Calculated properties

* ordered Ga0.875Al0.125As (F-43m, #216), substitutional Ti on the Al site, alloy with ordered site occupancies: DFT-HSE06 distance from the Ti atom to its nearest neighbour, As (charge +1) 2.46 Å, displacement of the Ti atom from the lattice site (charge +1) 0.06 Å, distance from the Ti atom to its nearest neighbour, As (charge -1) 2.53 Å, displacement of the Ti atom from the lattice site (charge -1) 0.00 Å